Computed values

[HSE06 ΔSCF on r²SCAN geometries] amorphous InGaZnO4, O atom (neighbours Zn at 1.91 Å (which has 4 O), In at 2.09 Å (5 O), In at 2.18 Å (6 O), In at 2.27 Å (6 O)), defect-free, quenched sample 4 (remark: not checked against measurements; a learned potential made the glass): core-electron binding energy shift ΔCEBE of O 1s from the O mean in the defect-free film = 0.20 eV